Cu₃Pd [P6₃/mmc, hexagonal] by WC → density of states within about 0.2 eV of the Fermi energy 0.357 states/eV per atom
Ti5AlSb2 [I4/mcm], (101) surface, 4.6 Å film by DFT-HSE06 → density of states within about 0.2 eV of the Fermi energy 0.777 states/eV per atom
FePd₃ [R3̄m, rhombohedral], (112̄0) surface plane, 6.8 Å film by DFT-PBEsol → surface energy γ 2.0 J/m^2
ClIRb [P1̄, triclinic], point defect Ba_Rb, 1 in 10 by DFT-HSE06 → substitution energy E_sub -2.1 eV
CuIr₈ [I4/mmm, tetragonal], (110) surface plane, 22.9 Å film by DFT-HSE06 (remark: doubtful: it includes the strain energy of another functional's geometry) → surface energy γ 3.2 J/m^2
InIrY₂ [P4/mmm, tetragonal], (110) surface plane, 4.9 Å film by HISS → density of states within about 0.2 eV of the Fermi energy 0.485 states/eV per atom
Au₅Pd₄, (100)-cut slab, about 8 Å thick ({110} on the underlying cubic axes) by DFT-r2SCAN → vacuum work function 5.0 eV
Ag₂CuSbSe₄ [I4̄2m, tetragonal], (100) surface plane, 8.6 Å film by DFT-r2SCAN → mean nearest-neighbour (NN) spacing 2.496 Å, film thickness measured between the outermost atomic centers 8.640 Å, closest atom–atom distance 2.417 Å
BaBrH₅O₃ [P4/nmm, tetragonal], point defect Te_Br, 1 in 4 by r2SCAN+D3(BJ) → lattice parameter a 4.594 Å, length of lattice vector c 11.76 Å, average distance from the dopant site to its 18 nearest neighbors 3.695 Å, relative change in mean atomic volume 2.475 %
Ag₄Ca₅Zn [P4/mmm, tetragonal], (101) surface plane, 14.3 Å film by DFT (LDA) → vacuum work function 3.3 eV
GaHfRu₂Sc₂ [I4/mmm, tetragonal] by DFT-r2SCAN → isotropic aggregate V_S 2.881 km/s, Θ_D (elastic) 370.2 K
Mg₆SSe₄Te [C2/m, monoclinic] by DFT-HSE06 → Hill-averaged shear modulus G_H 43.67 GPa, Hill-averaged Young's modulus 107.1 GPa, alloy formation enthalpy from the C2/m parent compounds Mg₆SSe₅ and Mg₆STe₅ 16.70 meV atom⁻¹, ν (Hill average) 0.226, speed of sound (longitudinal, polycrystalline) 5.459 km/s, isotropic aggregate V_S 3.248 km/s
CoCu [R3m] by DFT-r2SCAN → lattice parameter a 2.483 Å, length of lattice vector c 50.15 Å
Cu₅Mo [P4/mmm, tetragonal], (110) surface plane, 9.0 Å film by r2SCAN+D3(BJ) → vacuum work function 4.4 eV
Cl₆CsV [F4̄3m, cubic], point defect Se_Cl, 1 in 24 by DFT-r2SCAN (remark: doubtful: a label or description may not fit the structure that was computed) → average distance from the impurity site to its closest neighbour 2.205 Å
Al₆Rh₅Ru [Immm, orthorhombic], point defect Ge_Al (next to 6 Rh and 2 Ru), 1 in 12 by DFT-r2SCAN → lattice parameter a 4.207 Å, lattice constant b 5.966 Å, length of lattice vector c 12.63 Å, average distance from the dopant site to its 8 nearest neighbors 2.564 Å, relative change in mean atomic volume 0.326 %